First-principles data

| Formula | Space group | Theory | Remark | Result | measured |
|---|---|---|---|---|---|
| Nb2W3C2N3 | P-6m2 | PBEsol | doubtful | ρph(300 K) along c 179.9 uOhm cm | - |
| Ca2PdAuP2 | No. 187 | r2SCAN | doubtful | ρph(300 K) along c 5497 uOhm cm | - |
| Zn2Al7 | No. 162 | r2SCAN | - | ρph(300 K) along c 3.562 uOhm cm; electronic mean free path at T = 300 K 17.55 nm | - |
| AlB2-type ZrB2 | - | PBEsol | doubtful: two programs disagree under PBEsol | ρph(300 K) along c 5.624 uOhm cm | resistivity = 9.2 μΩ cm (298 K) |
| BaSrPd2As2 | No. 164 | r2SCAN | doubtful | ρph(300 K) along c 876.7 uOhm cm; electronic mean free path at T = 300 K 6.112 nm | - |
| Sr2ZnAl7 | No. 115 | PBEsol | doubtful | ρph(300 K) along c 75.93 uOhm cm | - |
| HfScB4 | No. 191 | r2SCAN | doubtful: two programs disagree under PBEsol | ρph(300 K) along c 8.058 uOhm cm | - |
| Ta3MoAl2C2 | P3m1 | r2SCAN | doubtful | ρph(300 K) along c 113.7 uOhm cm | - |